At the r2SCAN+rVV10 level, monoclinic Br₃Hg₂Te (P2₁/c, monoclinic) shows an exfoliation energy without relaxing the layer of 27.4 meV/Å², a layer spacing in the crystal of 5.57 Å and a shortest contact between layers of 3.07 Å.

At the HSE06 level, a (110) slab of cubic Ag₃Ge₃P₆Sn₂ (I-43m, cubic) (terminated by half a layer of Ag over Ag₂Sn₂P₂, from the bulk band edges) shows an electron affinity of 3.70 eV.

At the r2SCAN with HSE06 band edges level, boron at the carbon position in monoclinic CHo₂N₆Si₄ (P2₁/c, monoclinic) (in the growth regime where the defect forms most readily) (remark: further charges may be stable) shows a formation energy with Fermi level at valence band top (charge 0) of 2.28 eV and a formation energy with Fermi level at valence band top (charge -1) of 3.54 eV.

According to r2SCAN with HSE06 band edges, magnesium at the gallium position in triclinic ordered Ga₁.₇₅Al₀.₂₅O₃ (P-1, triclinic) (Wyckoff 2i, x = 0.28, y = 0.04, z = 0.04, growth conditions giving the defect its lowest formation energy) (remark: further charges may be stable) has a formation energy with Fermi level at valence band top (charge +1) of 2.80 eV, a formation energy with Fermi level at valence band top (charge 0) of 1.81 eV and a formation energy with Fermi level at valence band top (charge -1) of 3.11 eV.

According to r2SCAN, an electron trapped by its own lattice distortion in triclinic Cu₂S₃SeSnZn (P1, triclinic) (remark: no self-trapped carrier was found) has a trapping energy of 0.00 eV.

At the r2SCAN+rVV10 with HSE06 band edges level, Si on P's site in Sr2GaSiP (P21/m) (in the growth that favours it most) (remark: further charges may be stable) shows a formation energy with Fermi level at valence band top (charge +1) of 0.82 eV, a formation energy with Fermi level at valence band top (charge 0) of 1.03 eV and a formation energy with Fermi level at valence band top (charge -1) of 1.50 eV.

According to r2SCAN+rVV10, a (10-1) slab of monoclinic HfS₃ (P2₁/m, monoclinic) (terminated by half a layer of S over Hf, half a layer of S and S) has a tensile surface stress averaged over directions of 0.2 N/m.

At the DD-RSH-CAM level, Cl on O's site in delta′-SrSiO3 (P21/c) (site 4e at 0.4 0.63 0.55) shows a transition level above valence band (+1/-1) of 6.97 eV and a transition level below conduction band (+1/-1) of 1.79 eV.

At the r2SCAN level, a substitutionally disordered alloy of Nb₃Sn₀.₅Rh₀.₅ (Pm-3n, cubic) shows a formation energy of -0.25 eV per atom.

According to r2SCAN, In migration by the interstitial mechanism in ZrSiO4 (I41/amd) (zircon-type, charge +3) has a migration barrier (along [0 0 1]) of 0.32 eV and a upper bound on the migration barrier (in all three dimensions) of 1.67 eV.

At the r2SCAN+rVV10 level, vacancy-ordered double perovskite Cs2PtBr6 (Fm-3m) shows an energy above hull of 0.0 meV/atom, a cohesive energy of 3.08 eV/atom, a density of 5.26 g/cm³ and a formation energy with spin-orbit coupling of -1.232 eV/atom.

According to r2SCAN+rVV10, the (001) surface of BiRuO5 (P1) (ending in O over 2 O and, on the other side, ending in O over O and O) has a mean surface energy of 0.14 J/m², a cleavage energy of 17.3 meV/Å² and a mean tensile surface stress averaged over directions of 0.1 N/m.